Computed values

single W adatom on 2 ML pseudomorphic Mo/W(110) | PBEsol (remark: the same calculation in r2SCAN+rVV10 missed its lab check on metal adatoms; the added element's arrangement is assumed) | E$_{b}$ of the adatom relative to the free atom (negative = bound) -7.307 eV
RbAgF3 in I4/mcm, r2SCAN structure | PBEsol | Sharvin conductance per unit area through the (001) plane 0.273 ×10¹⁵ S/m² | Sharvin conductance per unit area through the (100) plane 0.197 ×10¹⁵ S/m² | Sharvin conductance per unit area through the (110) plane 0.181 ×10¹⁵ S/m² | Sharvin conductance per unit area through the (101) plane 0.235 ×10¹⁵ S/m² | Sharvin conductance per unit area through the (111) plane 0.221 ×10¹⁵ S/m²